{"formula": "MoTiN2", "sg": "P3m1, #156", "case": "neutral Vac_Mo (site 2 of 2), 32-atom cell", "xc": "DFT (r2SCAN)", "average outward displacement of the defect's nearest neighbors [Å]": 0.041, "largest displacement magnitude among host-lattice atoms [Å]": 0.152}
{"formula": "HgCdSSe", "sg": "P3m1, #156", "case": "(11-20)-oriented surface, 6.3 Å film", "xc": "hybrid DFT (HSE06)", "E_vac − E_VBM [eV]": 6.26}
{"formula": "Ca3BN3", "sg": "P4/mmm, #123", "case": "neutral Vac_Ca (6-fold site), 28-atom cell", "xc": "PBE+D4", "largest local magnetic moment (spin contribution) [Bohr magnetons]": 0.543}
{"formula": "PbSO3 (lead(II) sulfite)", "sg": "P2_1/m, #11", "case": "(010)-oriented surface, 5.4 Å film", "xc": "DFT (LDA)", "remark": "doubtful: it includes the strain energy of another functional's geometry", "surface energy γ [J/m2]": 0.57}
{"formula": "Sc4SeS5", "case": "neutral S vacancy (site 1 of 5) in a sheet, 30-atom cell", "xc": "hybrid DFT (HSE06)", "computed largest eigenvalue gap in the neighborhood of the Fermi level [eV]": 1.615, "computed energy of the lowest unoccupied state relative to the highest occupied state [eV]": 0.342}
{"formula": "Ge4SSe2Te", "sg": "Pm, #6", "case": "neutral Te_Se (site 2 of 2), 32-atom cell", "xc": "rev-vdW-DF2", "average outward displacement of the defect's nearest neighbors [Å]": 0.143, "largest displacement magnitude among host-lattice atoms [Å]": 0.149}
{"formula": "BiSbSeTe2", "case": "neutral Vac_Sb in a sheet, 35-atom cell", "xc": "DFT-PBE", "largest local magnetic moment (spin contribution) [Bohr magnetons]": 0.046}
{"formula": "HgTe (mercuric telluride)", "case": "(110)-cut slab, about 7 Å thick, with Se for the outermost Te", "xc": "DFT (r2SCAN)", "E_vac − E_VBM [eV]": 5.60}
{"formula": "SnZn2GeP4", "sg": "I-4, #82", "xc": "DFT (LDA)", "frequency of the highest optical mode at Γ in the computed cell [cm^-1]": 382.8, "ZnSnP2–ZnGeP2 mixing energy (I-42d endmembers as reference) [meV per atom]": 6.372}
{"formula": "CoTiSi", "sg": "Pnma, #62", "case": "(010)-oriented surface, 5.5 Å film", "xc": "DFT-PBE", "remark": "doubtful: it includes the strain energy of another functional's geometry", "surface energy γ [J/m2]": 2.43}
{"formula": "Ga2NP", "sg": "R3m, #160", "case": "(11-20)-oriented surface, 3.5 Å film", "xc": "PET-OMAD-S (machine-learned potential)", "surface energy γ [J/m2]": 0.51}
{"formula": "ordered SnS0.5Se1.5", "sg": "P-3m1, #164", "case": "Nb_Sn (next to 6 Se), 8.33% Nb", "xc": "DFT-PBE", "remark": "doubtful", "total spin magnetic moment of the cell [Bohr magnetons]": 0.244, "largest local magnetic moment (spin contribution) [Bohr magnetons]": 0.129}
{"formula": "wurtzite aluminum antimonide", "case": "(10-10)-oriented surface, 7.5 Å film", "xc": "HSE06@PBE", "E_vac − E_VBM [eV]": 5.21, "experimental value": "AlSb (phase not stated): ionisation energy 5.22 eV (photothreshold)"}
{"formula": "Si3Ge3N8", "sg": "Pm", "case": "C substituting for N (site 5 of 8), 12.5% C", "xc": "PBE0@PBE", "computed energy of the lowest unoccupied state relative to the highest occupied state [eV]": 2.104, "total spin magnetic moment of the cell [Bohr magnetons]": 0.997, "largest local magnetic moment (spin contribution) [Bohr magnetons]": 0.225}
{"formula": "Pt2S2SeTe", "sg": "P3m1, #156", "case": "neutral Vac_S (site 2 of 2), 24-atom cell", "xc": "rev-vdW-DF2", "N(E) within ~0.4 eV of EF [states/eV per atom]": 0.318}
{"formula": "Ga2Ag2Se3S", "sg": "C2, #5", "xc": "DFT-PBEsol", "average distance from S to its 4 nearest neighbors [Å]": 2.388, "average distance from Se to its 4 nearest neighbors [Å]": 2.520}
{"formula": "AlN (aluminum nitride)", "xc": "HSE06@PBE", "computed band gap [eV]": 5.54, "experimental value": "band gap 6.2 eV (adamantine, 300 K)"}
{"formula": "hexagonal close-packed titanium", "case": "(0001)-oriented surface, 13.7 Å film", "xc": "MS2", "remark": "doubtful: it includes the strain energy of another functional's geometry", "surface energy γ [J/m2]": 2.29, "experimental value": "Ti (P63/mmc): mean surface energy 1.7 J/m²"}
{"formula": "AlNbO4 (aluminium niobate)", "sg": "Pnc2, #30", "case": "(010)-oriented surface, 9.2 Å film", "xc": "DFT-PBEsol", "E_vac − E_VBM [eV]": 7.31}
{"formula": "Heusler SnMnNi2", "xc": "DFT-PBE", "lattice parameter a [Å]": 6.050, "ρ_calc [g/cm3]": 8.728, "⟨dNN⟩ [Å]": 2.620, "closest atom–atom distance [Å]": 2.620, "experimental value": "a = 6.05 Å (L2_1 Heusler)"}
{"formula": "AlCl3 (aluminium chloride)", "sg": "C2/m, #12", "case": "nanosheet, 3 layers", "xc": "PBE+D3(BJ)", "computed band gap [eV]": 5.22}
{"formula": "CoCu", "sg": "P-3m1", "case": "(10-10) surface, 4.3 Å film", "xc": "DFT-PBEsol", "magnetic moment per atom [μB per atom]": 0.84}
{"formula": "CuAl", "sg": "R-3m, #166", "case": "(11-20)-oriented surface, 5.6 Å film", "xc": "PET-MAD-S 1.6 (machine-learned potential)", "surface energy γ [J/m2]": 1.38}
{"formula": "In4Y2ScAlN8", "sg": "P3m1", "xc": "DFT-PBEsol", "remark": "doubtful: the cell and its end members may not have kept one structure", "In2YAlN4–In2YScN4 mixing energy (P3m1 endmembers as reference) [meV per atom]": 4.340}
{"formula": "NiLiOS", "sg": "P3m1, #156", "case": "(11-20)-oriented surface, 4.5 Å film", "xc": "DFT-PBEsol", "surface energy γ [J/m2]": 0.90}
{"formula": "Sb2SeTe2", "sg": "P1, #1", "case": "neutral Te_Sb (site 1 of 4), 30-atom cell, from the pure elements", "xc": "rev-vdW-DF2", "remark": "doubtful: it includes the strain energy of another functional's geometry", "formation energy [eV]": 0.89}
{"formula": "BiSbSe2Te", "sg": "R3m, #160", "case": "nanosheet, 2 layers", "xc": "PBE+D3(BJ)", "E_vac − E_VBM [eV]": 5.29}
{"formula": "defect chalcopyrite mercury gallium selenide", "case": "neutral Vac_Ga (site 2 of 2), 35-atom cell", "xc": "DFT-PBEsol", "average outward displacement of the defect's nearest neighbors [Å]": -0.589, "largest displacement magnitude among host-lattice atoms [Å]": 0.823}
{"formula": "GeSe2", "sg": "Ibam", "xc": "optB88-vdW", "mean atomic volume [Å3/atom]": 29.4}
{"formula": "ordered Sc0.75Al0.25N", "sg": "C2/m, #12", "case": "(010)-oriented surface, 6.2 Å film", "xc": "DFT-PBEsol", "remark": "doubtful: the cells may differ in a second way, such as a distortion that only some of them made, so their differences needn't come from the stated change", "surface energy γ [J/m2]": 2.64}
{"formula": "YF3 (yttrium trifluoride)", "sg": "P-3m1, #164", "case": "(10-10)-oriented surface, 6.8 Å film", "xc": "PBE0@PBE", "computed direct gap Eg,dir [eV]": 10.25}
{"formula": "ordered NiS0.5Se0.5", "sg": "P4mm, #99", "case": "nanosheet, 1 layer", "xc": "rev-vdW-DF2", "N(E) within ~0.2 eV of EF [states/eV per atom]": 1.274}